formula  case  method  remark  initial-state component of the W 4f7/2 XPS chemical shift with respect to W coordinated by 6 F in gaseous WF6, after addition of the adsorbate-free substrate's work function [eV]
clean (110)-oriented RuAl surface  W atom (bonded to 5 Cl, and to Al of the surface) of intact adsorbed WCl5, surface coverage 1.00 nm⁻²  r2SCAN ΔSCF on r2SCAN+rVV10 geometries  not checked against measurements; at best metastable, as a reacted form is lower; about the mean of a spin-split line; less sure for a transition metal in a compound  -4.53